Simulation summary

crystal, symmetry, theory, SiS2–SiO2 mixing energy (I-42d endmembers as reference) [meV/atom]
Si2S3O, C2, revTPSS, 65.91